DFT results

| formula | space group | case | theory | result |
|---|---|---|---|---|
| monoclinic hafnium oxide | P2$_1$/c, #14 | La incorporated on the Hf sublattice paired with Sn incorporated on the Hf sublattice (La$_{Hf}$–Sn$_{Hf}$), charge 0, spin 1/2, about C1 symmetry, nucleus: Sn with 6 O at 2.00 to 2.13 Å, part of the defect, 2.79 Å from the atom with the most spin | HSE06 | Voronoi spin population of the atom -0.005 electrons; local s-channel spin population (PAW-sphere projection) -0.002 electrons; spin-up minus spin-down p occupation in the atom's PAW sphere -0.004 electrons; d-projected spin magnetization within the atom's PAW sphere -0.001 electrons |
| 4H-SiC | P63mc | P on C's site next to vanadium (V, which isn't a vacancy) on Si's site, 4H polytype, charge 0, spin 1, on the quasi-cubic site of C and the quasi-cubic site of Si, about C3v symmetry, nucleus: Si with 3 C at 1.86 to 1.88 Å and 1 P at 2.15 Å, 3.72 Å from the atom with the most spin, mean of 3 alike | r²SCAN on HSE06 geometries | Voronoi spin population of the atom 0.015 electrons |